aqueous Si-O bond rupture in the Si(NH2)3-OSiH3 cluster model of Si oxynitride with F⁻ as the etching species, 3 extra explicit H2O, [etchant] = 1 M, associative pathway by ωB97M-V/SMD//B3LYP-D4 (remark: this method missed its lab check) => overall free-energy barrier ΔG‡ (25 °C, largest climb from the reactants or any earlier minimum) 69.3 kJ mol⁻¹, log10 of the Eyring rate constant per bond (s⁻¹) at 25 °C and 1 M etchant 0.6, log10 of the dilute-limit bimolecular TST rate constant per bond in M⁻¹ s⁻¹ at 25 °C 0.6
aqueous Si-N scission with the HF/H3O⁺ pair as the etchant (Si(OH)3-N(CH3)2 cluster for SiCN), associative reaction path, 1 M etchant as a preformed complex, 3 added explicit waters by r2SCAN-D4/SMD//B3LYP-D4 (remark: this method missed its lab check; ωB97M-V's Si-N barriers are far below those from measured etch rates) => overall free-energy barrier ΔG‡ (25 °C, largest climb from the reactants or any earlier minimum) 31.0 kJ mol⁻¹, base-10 logarithm of the per-bond Eyring rate in s⁻¹ at 25 °C and a pre-associated etchant concentration of 1 mol L⁻¹ 7.4
aqueous-phase scission of the germanium–silicon bond in GeF3-SiH3 (a molecular model for SiGe) by the HF2⁻ ion, 3 extra explicit H2O, [etchant] = 1 M, associative pathway by ωB97M-V/SMD//B3LYP-D4 (remark: this method missed its lab check; ωB97M-V's barriers for Ge and SiGe are far above those from measured etch rates) => overall free-energy barrier ΔG‡ (25 °C, largest climb from the reactants or any earlier minimum) 142.7 kJ mol⁻¹, log10 of the Eyring rate constant per bond (s⁻¹) at 25 °C and 1 M etchant -12.2, log10 of the dilute-limit bimolecular TST rate constant per bond in M⁻¹ s⁻¹ at 25 °C -10.5
Hf–O bond cleavage by H3PO4 in the hafnium silicate cluster model Hf(OH)3-OSi(OH)3 in aqueous solution, 3 additional explicit water molecules, 1 M etchant, pathway in which the metal first binds the incoming group by r2SCAN-D4/SMD//B3LYP-D4 (remark: this method missed its lab check; the metal has fewer neighbors than in many solids, so may react far more easily than its film; the metal may hold too few waters; ωB97M-V's barriers on metals are below measured ones; forms with a further bridge, which can be much lower, were left out) => activation free energy at 25 °C (largest rise from the reactants or any earlier minimum, on or off the pathway) 54.5 kJ mol⁻¹, log10 of the Eyring rate constant per bond (s⁻¹) at 25 °C and 1 M etchant 3.2
the aqueous cleavage of the Si-N bond of SiF3-N(SiH3)2 (a cluster model of silicon nitride) by HF with acetic acid, 3 further explicit waters, etchant at 1 mol/L, its parts already together, associative path by r2SCAN-D4/SMD//B3LYP-D4 (remark: this method missed its lab check; ωB97M-V's Si-N barriers are far below those from measured etch rates) => activation free energy at 25 °C (largest rise from the reactants or any earlier minimum, on or off the pathway) 34.9 kJ mol⁻¹, base-10 logarithm of the per-bond Eyring rate in s⁻¹ at 25 °C and a pre-associated etchant concentration of 1 mol L⁻¹ 6.7
the aqueous cleavage of the Si-N bond of SiF-NH at a corner of the cage Si4(NH)6, whose other corners bear H (a cluster model of silicon nitride) by water, 3 further explicit waters, in pure water, associative path by LC-ωPBE-D3(BJ)/SMD//B3LYP-D4 (remark: this method missed its lab check; ωB97M-V's Si-N barriers are far below those from measured etch rates) => overall free-energy barrier ΔG‡ (25 °C, largest climb from the reactants or any earlier minimum) 68.9 kJ mol⁻¹, log10 of the per-bond transition state theory rate in s⁻¹ at 25 °C in pure H2O 0.7
NH4⁺-assisted cleavage by F⁻ of the Si–O bond in a Si(OSiH3)(OH)2-OSiH3 cluster representing SiO2 in water, explicit solvation by 3 extra waters, 1 molar etchant in preassociated form, associative channel, distinct from the lowest channel identified by r2SCAN-D4/SMD//B3LYP-D4 (remark: this method missed its lab check) => overall free-energy barrier ΔG‡ (25 °C, largest climb from the reactants or any earlier minimum) 64.1 kJ mol⁻¹
NH3-induced Si–Si bond scission in the silicon model cluster Si(OH)3–SiH3 in the aqueous phase, 3 extra explicit H2O, [etchant] = 1 M, associative alternative to the lowest pathway found by PBE0-D3(BJ)/SMD//B3LYP-D4 (remark: this method missed its lab check) => overall free-energy barrier ΔG‡ (25 °C, largest climb from the reactants or any earlier minimum) 97.4 kJ mol⁻¹
aqueous-phase scission of the indium–oxygen bond in In(OH)2(H2O)-OIn(OH)2(H2O) (a molecular model for In2O3) by the H2PO4⁻ ion, 3 additional explicit water molecules, 1 M etchant, pathway in which the metal first binds the incoming group by LC-ωPBE-D3(BJ)/SMD//B3LYP-D4 (remark: this method missed its lab check; the metal has fewer neighbors than in many solids, so may react far more easily than its film; the metal may hold too few waters; ωB97M-V's barriers on metals are below measured ones; forms with a further bridge, which can be much lower, were left out) => overall free-energy barrier ΔG‡ (25 °C, largest climb from the reactants or any earlier minimum) 46.4 kJ mol⁻¹, log10 of the Eyring rate constant per bond (s⁻¹) at 25 °C and 1 M etchant 4.7
Si-N bond breaking by H2O, with assistance from H3PO4, in the water-solvated Si(CH3)(NH2)2-NHSiH3 cluster model of SiCN, 3 extra explicit H2O, [etchant] = 1 M, associative alternative to the lowest pathway found by PBE0-D3(BJ)/SMD//B3LYP-D4 (remark: this method missed its lab check; ωB97M-V's Si-N barriers are far below those from measured etch rates) => overall free-energy barrier ΔG‡ (25 °C, largest climb from the reactants or any earlier minimum) 50.3 kJ mol⁻¹
aqueous cleavage of the Si-O bond of Si(OH)3-OH by H2O2 (keeping its O-O bond), 3 extra explicit H2O, [etchant] = 1 M, associative pathway by LC-ωPBE-D3(BJ)/SMD//B3LYP-D4 (remark: this method missed its lab check) => overall free-energy barrier ΔG‡ (25 °C, largest climb from the reactants or any earlier minimum) 78.3 kJ mol⁻¹, log10 of the Eyring rate constant per bond (s⁻¹) at 25 °C and 1 M etchant -0.9
Si-O bond breaking (Sn silicate cluster: Si(OH)3-OSn(OH)3, etchant: HF + H3O⁺, solvent: water), associative reaction path, 1 M etchant as a preformed complex, 3 added explicit waters by ωB97M-V/C-PCM//B3LYP-D4 (remark: this method missed its lab check; the metal has fewer neighbors than in many solids, so may react far more easily than its film; the metal may hold too few waters; forms with a further bridge, which can be much lower, were left out) => overall free-energy barrier ΔG‡ (25 °C, largest climb from the reactants or any earlier minimum) 53.2 kJ mol⁻¹, base-10 logarithm of the per-bond Eyring rate in s⁻¹ at 25 °C and a pre-associated etchant concentration of 1 mol L⁻¹ 3.5
the aqueous cleavage of the Sc-N bond of Sc(OH)2(H2O)-NHSc(OH)2(H2O) (a cluster model of ScN) by HF with H3O⁺, 3 further explicit waters, etchant at 1 mol/L, its parts already together, a path on which the metal first binds the new group by LC-ωPBE-D3(BJ)/SMD//B3LYP-D4 (remark: this method missed its lab check; rough, as its top isn't a saddle; the metal has fewer neighbors than in many solids, so may react far more easily than its film; the metal may hold too few waters; ωB97M-V's barriers on metals are below measured ones; forms with a further bridge, which can be much lower, were left out) => overall free-energy barrier ΔG‡ (25 °C, largest climb from the reactants or any earlier minimum) 70.4 kJ mol⁻¹, base-10 logarithm of the per-bond Eyring rate in s⁻¹ at 25 °C and a pre-associated etchant concentration of 1 mol L⁻¹ 0.5
Si-O bond breaking by H2O, with assistance from H3PO4, in the water-solvated Si(OSiH3)2Cl-OSiH3 cluster model of SiO2, 3 extra explicit H2O, [etchant] = 1 M, associative alternative to the lowest pathway found by PBE0-D3(BJ)/SMD//B3LYP-D4 (remark: this method missed its lab check; a structure keeps a stray imaginary mode) => overall free-energy barrier ΔG‡ (25 °C, largest climb from the reactants or any earlier minimum) 78.6 kJ mol⁻¹
Si-O cleavage by HF(aq) in Si(SiH3)3-OH (cluster model of Si), 3 extra explicit H2O, [etchant] = 1 M, associative pathway by LC-ωPBE-D3(BJ)/SMD//B3LYP-D4 (remark: this method missed its lab check) => overall free-energy barrier ΔG‡ (25 °C, largest climb from the reactants or any earlier minimum) 70.9 kJ mol⁻¹, log10 of the Eyring rate constant per bond (s⁻¹) at 25 °C and 1 M etchant 0.4
wet-etch step in which HF in water breaks the Sn-O bond of the SnO2 cluster model Sn(OH)3-OSn(OH)3, 1 M etchant, 4 extra explicit solvent waters, competing path to the lowest found, bond from metal to incoming group forms first by PBE0-D3(BJ)/SMD//B3LYP-D4 (remark: this method missed its lab check; the metal has fewer neighbors than in many solids, so may react far more easily than its film; the metal may hold too few waters; ωB97M-V's barriers on metals are below measured ones; forms with a further bridge, which can be much lower, were left out) => overall free-energy barrier ΔG‡ (25 °C, largest climb from the reactants or any earlier minimum) 56.5 kJ mol⁻¹
aqueous cleavage of the Si-C bond of Si(OH)3-CH2NH2 (a cluster model of a low-k film, as made or after a plasma) by acid hydrolysis with H3O⁺, 3 extra explicit H2O, [etchant] = 1 M, associative pathway by ωB97M-V/SMD//B3LYP-D4 (remark: this method missed its lab check) => overall free-energy barrier ΔG‡ (25 °C, largest climb from the reactants or any earlier minimum) 159.7 kJ mol⁻¹, log10 of the Eyring rate constant per bond (s⁻¹) at 25 °C and 1 M etchant -15.2, log10 of the dilute-limit bimolecular TST rate constant per bond in M⁻¹ s⁻¹ at 25 °C -7.9
the aqueous cleavage of the Si-O bond of Si(OH)2F-OSiH3 (a cluster model of SiO2) by two HF, 3 further explicit waters, etchant at 1 mol/L, its parts already together, an alternative to the lowest path found, associative path by ωB97M-V/SMD//B3LYP-D4 (remark: this method missed its lab check) => overall free-energy barrier ΔG‡ (25 °C, largest climb from the reactants or any earlier minimum) 49.9 kJ mol⁻¹
aqueous Si-O bond rupture in the Si(NHSiH3)(OSiH3)(OH)-OSiH3 cluster model of Si oxynitride with HF and H3O⁺ as co-reactants, explicit solvation by 3 extra waters, 1 molar etchant in preassociated form, associative channel, distinct from the lowest channel identified by ωB97M-V/SMD//B3LYP-D4 (remark: this method missed its lab check) => overall free-energy barrier ΔG‡ (25 °C, largest climb from the reactants or any earlier minimum) 46.1 kJ mol⁻¹
hydrolysis in aqueous acid (H3O⁺) of the silicon–nitrogen bond of SiH3-NHSiH3 (a cluster representing hydrogen-rich nitride or polysilazane), 3 extra explicit H2O, [etchant] = 1 M, associative pathway by PBE0-D3(BJ)/SMD//B3LYP-D4 (remark: this method missed its lab check; rough, as its top isn't a saddle; ωB97M-V's Si-N barriers are far below those from measured etch rates) => overall free-energy barrier ΔG‡ (25 °C, largest climb from the reactants or any earlier minimum) 38.2 kJ mol⁻¹, log10 of the Eyring rate constant per bond (s⁻¹) at 25 °C and 1 M etchant 6.1
aqueous-phase attack of the OH⁻ ion that cleaves the Si–N bond of Si(NHSiH3)2(NH2)-NHSiH3 (a cluster representing silicon nitride), 3 extra explicit H2O, [etchant] = 1 M, associative pathway by ωB97M-V/C-PCM//B3LYP-D4 (remark: this method missed its lab check; ωB97M-V's Si-N barriers are far below those from measured etch rates) => overall free-energy barrier ΔG‡ (25 °C, largest climb from the reactants or any earlier minimum) 59.0 kJ mol⁻¹, log10 of the Eyring rate constant per bond (s⁻¹) at 25 °C and 1 M etchant 2.5
breaking of the Si-C bond in a cluster model of SiC or SiCO, Si(OH)F2-CH2SiH3, through acid hydrolysis with H3O⁺ in water, 3 extra explicit H2O, [etchant] = 1 M, associative pathway by LC-ωPBE-D3(BJ)/SMD//B3LYP-D4 (remark: this method missed its lab check; probably too high, as the hydronium must stay beside the bond) => overall free-energy barrier ΔG‡ (25 °C, largest climb from the reactants or any earlier minimum) 187.2 kJ mol⁻¹, log10 of the Eyring rate constant per bond (s⁻¹) at 25 °C and 1 M etchant -20.0
aqueous reaction SiF3-OSi(NH2)3 + H3O⁺ (acid hydrolysis of the Si-O bond, silicon oxynitride cluster model), 3 extra explicit H2O, [etchant] = 1 M, associative pathway by ωB97M-V/C-PCM//B3LYP-D4 (remark: this method missed its lab check) => overall free-energy barrier ΔG‡ (25 °C, largest climb from the reactants or any earlier minimum) 27.2 kJ mol⁻¹, log10 of the Eyring rate constant per bond (s⁻¹) at 25 °C and 1 M etchant 8.0
the aqueous cleavage of the Si-O bond of Si(OH)-O at a corner of the prism Si6O9, on the edge between its two triangles, whose other corners bear H (a cluster model of SiO2) by HF2⁻, 3 further explicit waters, etchant at 1 mol/L, an alternative to the lowest path found, associative path by ωB97M-V/SMD//B3LYP-D4 (remark: this method missed its lab check) => overall free-energy barrier ΔG‡ (25 °C, largest climb from the reactants or any earlier minimum) 53.0 kJ mol⁻¹
Ge(GeH3)2(SiH3)-H + HF (Ge-H cleavage in water, SiGe cluster model), reactants plus 3 explicit H2O, etchant conc. 1 M, direct non-adduct route by r2SCAN-D4/SMD//B3LYP-D4 (remark: this method missed its lab check; ωB97M-V's barriers for Ge and SiGe are far above those from measured etch rates) => overall free-energy barrier ΔG‡ (25 °C, largest climb from the reactants or any earlier minimum) 133.2 kJ mol⁻¹, log10 of the Eyring rate constant per bond (s⁻¹) at 25 °C and 1 M etchant -10.5
silicon nitride wet-etch step in which aqueous HF with HCl breaks the Si-N bond of the model cluster Si(OH)3-N(SiH3)2, associative reaction path, 1 M etchant as a preformed complex, 3 added explicit waters by ωB97M-V/SMD//B3LYP-D4 (remark: this method missed its lab check; ωB97M-V's Si-N barriers are far below those from measured etch rates) => overall free-energy barrier ΔG‡ (25 °C, largest climb from the reactants or any earlier minimum) 50.0 kJ mol⁻¹, base-10 logarithm of the per-bond Eyring rate in s⁻¹ at 25 °C and a pre-associated etchant concentration of 1 mol L⁻¹ 4.0
Si–O bond cleavage in Si(OH)3-OSi(OH)3 (a cluster model of SiO2) by F⁻ in aqueous solution, 2 extra explicit H2O, [etchant] = 1 M, associative pathway by DLPNO-CCSD(T)/CBS//B3LYP-D4 plus ωB97M-V/SMD solvation (remark: this method missed its lab check) => overall free-energy barrier ΔG‡ (25 °C, largest climb from the reactants or any earlier minimum) 54.0 kJ mol⁻¹, log10 of the Eyring rate constant per bond (s⁻¹) at 25 °C and 1 M etchant 3.3
the aqueous cleavage of the Si-O bond of Si(OH)2-O in the ring Si(OH)2O(SiH2O)3 (a cluster model of SiO2) by H3PO4, 3 further explicit waters, etchant at 1 mol/L, associative path by r2SCAN-D4/SMD//B3LYP-D4 (remark: this method missed its lab check) => overall free-energy barrier ΔG‡ (25 °C, largest climb from the reactants or any earlier minimum) 67.6 kJ mol⁻¹, log10 of the Eyring rate constant per bond (s⁻¹) at 25 °C and 1 M etchant 0.9
the aqueous cleavage of the Si-N bond of Si(NH2)(OH)2-NHSiH3 (a cluster model of silicon nitride) by H3PO4, 3 further explicit waters, etchant at 1 mol/L, associative path by r2SCAN-D4/SMD//B3LYP-D4 (remark: this method missed its lab check; probably overstates the barrier, as another protonated group would leave first; ωB97M-V's Si-N barriers are far below those from measured etch rates) => overall free-energy barrier ΔG‡ (25 °C, largest climb from the reactants or any earlier minimum) 24.3 kJ mol⁻¹, log10 of the Eyring rate constant per bond (s⁻¹) at 25 °C and 1 M etchant 8.5
aqueous-phase reaction of HF, aided by H3O⁺, with the silicon nitride model compound Si(OH)3-NHSiH3 to break the Si–N bond, associative reaction path, 1 M etchant as a preformed complex, 3 added explicit waters by ωB97M-V/SMD//B3LYP-D4 (remark: this method missed its lab check; ωB97M-V's Si-N barriers are far below those from measured etch rates) => overall free-energy barrier ΔG‡ (25 °C, largest climb from the reactants or any earlier minimum) 27.5 kJ mol⁻¹, base-10 logarithm of the per-bond Eyring rate in s⁻¹ at 25 °C and a pre-associated etchant concentration of 1 mol L⁻¹ 8.0
cleavage of the B–O bond in the borosilicate glass model cluster B(OH)2–OSi(OH)3 by aqueous F⁻, 3 extra explicit H2O, [etchant] = 1 M, associative alternative to the lowest pathway found by DLPNO-CCSD(T)/CBS//B3LYP-D4 plus ωB97M-V/SMD solvation (remark: this method missed its lab check) => overall free-energy barrier ΔG‡ (25 °C, largest climb from the reactants or any earlier minimum) 80.0 kJ mol⁻¹
acid hydrolysis of the P-O bond in PH(O)(OCH2CH3)-OCH2CH3 by aqueous H3O⁺, plus 3 explicit H2O, etchant conc. 1 M, proceeding directly with no adduct on a path other than the lowest found by ωB97M-V/C-PCM//B3LYP-D4 (remark: this method missed its lab check; a structure keeps a stray imaginary mode; probably too high, as the hydronium must stay beside the bond) => overall free-energy barrier ΔG‡ (25 °C, largest climb from the reactants or any earlier minimum) 129.7 kJ mol⁻¹